Computed values

According to PET-MAD, on structures that it relaxed and DFT didn't, a Hf2N3Ti2(31-1) slab (space group C2/m) (remark: on (31−1), next to Ti) has an activation energy for H2* dissociation (ML potential energies and geometries) of 0.13 eV and a transition-state energy ETS for dissociative adsorption of H2 (ML force field for both relaxation and energies) of -0.08 eV.
At the PET-MAD, on structures that it relaxed and DFT didn't level, an Ir3Se8(02-21) slab (space group R-3) (remark: on the first side of (02−21), next to Ir) shows an activation energy for H2* dissociation (ML potential energies and geometries) of 0.17 eV, a transition-state energy ETS for dissociative adsorption of H2 (ML force field for both relaxation and energies) of -0.09 eV and a co-adsorption energy of neighbouring H2 fragments from a machine-learning interatomic potential at its own optimised geometries of -0.13 eV.
According to PET-MAD, on structures that it relaxed and DFT didn't, a HfNi2Sb(10-12) slab (space group P6_3/mmc) (remark: on (10−12), next to Hf and Ni) has an activation energy for H2* dissociation (ML potential energies and geometries) of 0.10 eV, a transition-state energy ETS for dissociative adsorption of H2 (ML force field for both relaxation and energies) of -0.29 eV and a co-adsorption energy of neighbouring H2 fragments from a machine-learning interatomic potential at its own optimised geometries of -0.92 eV.
According to PET-MAD, on structures that it relaxed and DFT didn't, the (11-21) surface of tantalum digermanide (TaGe2) (space group P6_222) (remark: on (11−21), next to Ta) has an activation energy for H2* dissociation (ML potential energies and geometries) of 0.26 eV, a transition-state energy ETS for dissociative adsorption of H2 (ML force field for both relaxation and energies) of -0.40 eV and a co-adsorption energy of neighbouring H2 fragments from a machine-learning interatomic potential at its own optimised geometries of -0.84 eV.